First-principles data

| crystal | system | functional | remark | change in adsorption energy from the clean surface (positive if weaker) [eV] |
|---|---|---|---|---|
| CH3CHOH adsorbed on Mo(110) precovered with 2.3 (Cp) per nm² | 1.75 nm² cell | optB88-vdW//rev-vdW-DF2 | the same calculation in rev-vdW-DF2 missed its lab check on clean surfaces; the clean surface's cell may differ in width | 0.13 |
| N2O adsorbed on Ir(111) precovered with 9.7 O per nm² | 1.03 nm² cell | optB88-vdW//rev-vdW-DF2 | the same calculation in rev-vdW-DF2 missed its lab check on clean surfaces; the search may have missed a lower arrangement of the layer; it binds differently on the clean surface | 0.29 |